First-principles data

Crystal & Symmetry & Case & Theory & Remark & Formation energy per atom [eV atom⁻¹] \\
\hline
monoclinic LiNa$_4$SbO$_5$ & Cm, No. 8 & - & r2SCAN & - & -1.79 \\
tetragonal Sc$_2$Y$_2$La & P4/mbm, No. 127 & - & r2SCAN & - & 0.08 \\
monoclinic Ti$_2$Hf$_2$Se$_5$Te$_3$ & Pm, No. 6 & - & optPBE-vdW & doubtful: it includes the strain energy of another functional's geometry & -1.06 \\
orthorhombic SnAg$_5$Sc$_6$ & Immm, No. 71 & - & PBEsol & - & -0.38 \\
orthorhombic Ni$_3$Pt$_6$WMo$_2$ & Cmmm, No. 65 & - & MACE-MPA-0 (machine-learned potential) & - & -0.22 \\
hexagonal Au$_3$Ge & P6$_3$/mmc, No. 194 & - & r2SCAN & doubtful: it includes the strain energy of another functional's geometry & 0.15 \\
tetragonal CuRh$_4$ & I4/m, No. 87 & - & HSE06 & doubtful: it includes the strain energy of another functional's geometry & 0.04 \\
Pb2HfRuO6 & I4/m & - & MACE-MPA-0 (machine-learned potential) & - & -1.92 \\
triclinic W$_3$Li$_4$Na$_2$O$_{12}$ & P-1, No. 2 & - & PBEsol & - & -2.23 \\
tetragonal LaOAt & P4/nmm, No. 129 & isolated sheet, number of layers: 1 & LAK & doubtful: it includes the strain energy of another functional's geometry & -3.08 \\
Nb3Cr3C & Fd-3m & - & PET-OMat-S (machine-learned potential) & - & -0.18 \\
tetragonal Zn$_4$PS$_2$Cl & I4/mmm, No. 139 & - & PBEsol & - & -0.42 \\